First-principles data

GGA-PBEsol run on Ca2TeF2 [P-3m1] finished: elastic constant C33 = 117.5 GPa, elastic constant C44 = 36.61 GPa, Poisson's ratio (Hill average) = 0.271, longitudinal speed of sound in a polycrystal = 4.768 km/s, transverse speed of sound in a polycrystal = 2.672 km/s, elastic Debye temperature = 324.5 K
GGA-PBEsol run on Y2Mn3NiSi4 (yttrium manganese nickel silicide) [P-4m2] finished: density = 5.716 g/cm³, mean distance to the nearest neighbour = 2.445 Å, lattice constant a = 3.872 Å, lattice constant c = 9.952 Å, mean distance from the Ni site to its 4 nearest neighbours = 2.272 Å
GGA-PBEsol run on Ir4BSi [C2/m] finished: energy of formation = -0.2 eV per atom
HSE run on CuWS4 [P2/c], at 4 GPa finished: density of states within about 0.4 eV of the Fermi level = 0.375 states/eV per atom
HSE06+D3(BJ) run on C2H4P4 [Cc] finished: calculated smallest direct gap = 1.944 eV, hole mass (harmonic mean over directions) = 0.832 m_e
PBEsol+U run on USb2 (uranium antimonide) [P4/nmm] finished: net moment = 0.0 μB per atom
SevenNet-l3i5 (machine-learned potential) run on TiW2Mn intermetallic [P4/nmm], (001) plane strained biaxially by +1.2% finished: volume = 15 Å³ per atom
CHGNet 0.3.0 (machine-learned potential) run on Sr4Ag3Sn [Pmm2], +1% biaxial strain in the (001) plane finished: energy relative to the unstrained cell = 0.593 meV/atom, mean in-plane stress, positive in tension = 0.289 GPa
GGA-PBEsol run on SrCaIr3Rh intermetallic [R-3m], R-3m-type order, 25% pairs of dissimilar atoms finished: volume = 18 Å³ per atom
r2SCAN+D3(BJ) run on Hf2TiS6 [C2/m] finished: volume = 21 Å³ per atom
GGA-PBEsol run on TaRhAu [I4mm], -2.4% biaxial strain in the (001) plane finished: volume = 16 Å³ per atom
r²SCAN run on SrCa3Cu4 [P3m1], -2% uniaxial strain along [1-100] finished: volume = 27 Å³ per atom
r²SCAN run on TiMnCo6 intermetallic [P4/mmm] (remark: doubtful) finished: energy of formation = -0.1 eV per atom
vdW-DF-C09 run on CaMnWO6 (calcium manganese tungsten oxide) [P312] (remark: doubtful: it includes the strain energy of another functional's geometry) finished: energy of formation = -2.5 eV per atom
MACE-MPA-0 (machine-learned potential) run on Zn7S2Te5 [R3m] (remark: without LO-TO splitting) finished: top optical phonon = 280 cm⁻¹
r2SCAN+D3(BJ) run on C4H5BrClN3 [P-1], (001) plane strained biaxially by +4.5% (remark: doubtful) finished: mean electron mass = 3.37 electron masses